Formula	Case	Functional	Remark	Result
YF$_{3}$ (010)	ligand transfer F* + BCl3 → Cl* + BFCl2, which hands Cl to a top Y atom (originally bonded to 8 F), in-plane supercell area: 1.66 nm2	RPBE//r²SCAN+rVV10	r2SCAN+rVV10 missed its lab check on barriers; a lower path may exist; the saddle may be that of another motion	intrinsic barrier from the adsorbed state 0.20 eV; transition-state energy relative to the separated reactants 0.52 eV; backward barrier from the adsorbed product state 0.38 eV; overall energy barrier, desorption included (largest energy rise from any state to any later state) 0.52 eV
bare molybdenum(110)	reaction Hf(OiPr)4 → C12H27HfO4* + H* (by C-H scission; Hf(OiPr)4 = tetraisopropoxohafnium), 1.54 nm² periodic slab model	rev-vdW-DF2//r²SCAN+rVV10	r2SCAN+rVV10 missed its lab check on barriers	transition-state energy relative to the adsorbed state 0.60 eV; transition-state energy relative to the separated reactants -2.56 eV
hydroxylated α-Al$_{2}$O$_{3}$(0001) surface (15.3 bridging OH nm⁻²)	reaction O-H* + Si2H6 → O-SiH3* + SiH4 (first ligand exchange), 1.37 nm² simulation cell	ωB97M-V//r²SCAN+rVV10	r2SCAN+rVV10 missed its lab check on barriers; a lower path may exist	forward reaction barrier from the adsorbed state 1.51 eV; transition-state energy relative to the separated reactants 1.07 eV; backward barrier from the adsorbed products 0.90 eV; overall activation energy, largest rise from any state to a later one, with desorption included 1.51 eV
β-Si$_{3}$N$_{4}$(0001) (OH: 6.0 nm⁻², NH: 6.0 nm⁻²)	etch step (*N)SiF3 + HF(g) + H2O(g) → *NH + H2O(g) + SiF4(g) (HF breaking the last Si-N back bond, with H2O as the proton's relay; once the site has reacted with 2 HF), lateral cell size: 1.50 nm²	HSE06-D3(BJ)//r²SCAN+rVV10 with a ωB97M-V cluster correction	r2SCAN+rVV10 missed its lab check on barriers; the surface is metastable, as it has a lower form	ΔE‡ relative to the adsorbed reactants 1.48 eV; transition-state energy relative to the separated reactants 0.36 eV; backward barrier from the surface-bound products 2.02 eV
carbon-bridged OSG (SiCOH) with bridging CH$_{2}$:O = 1:3 (model Si$_{32}$C$_{16}$O$_{48}$H$_{32}$)	reaction Si-O + NH3 → Si-NH2 + H-O of one molecule with one Si-O bond, for the bond with the lowest-lying transition state identified	rev-vdW-DF2 on r²SCAN+rVV10 geometries	barely checked against measurements; the glass is a bond-switching model; probably about 0.2 eV too low, to judge by coupled cluster on molecules	transition-state energy above the molecule's lowest state beside the bond 1.25 eV
H-covered Si(001)-2×1, strained by −1.5% in its plane	reaction Sn (second layer) + Si (top layer) → Sn (top layer) + Si (second layer) (direct exchange between the top two layers; the two bonded atoms swap places directly, with no adatom or vacancy to help), 2.29 nm² cell	HSE06-D3(BJ)//r²SCAN+rVV10	not checked against measurements	barrier height 3.18 eV; reverse reaction barrier 3.19 eV
SiO$_{2}$ (amorphous, dried, strained exposed Si, 1.4 free OH/nm²)	reaction SnCl4 → SnCl3* + Cl* (opening one of the surface's Si-O bonds), 1.45 nm² periodic slab model	optB88-vdW//r²SCAN+rVV10	r2SCAN+rVV10 missed its lab check on barriers; an unconfirmed saddle; one patch of a glass that a learned potential made; the slab has a lower form	transition-state energy relative to the adsorbed state 0.66 eV; transition-state energy relative to the separated reactants -0.28 eV
clean TiN(100) surface	reaction [C5H7O2]* + MoCl5 → Cl* + [C5H7O2]MoCl4* at a full inhibitor layer of acetylacetone (enol) (bound by Hacac → C5H7O2* + ½ H2; 3.4 per nm²), 1.78 nm² periodic slab model	optB88-vdW//r²SCAN+rVV10	not checked against measurements; from a constrained structure, not a true saddle; the adsorbed precursor is ionized, so this holds only at about one per cell	transition-state energy relative to the adsorbed state 2.37 eV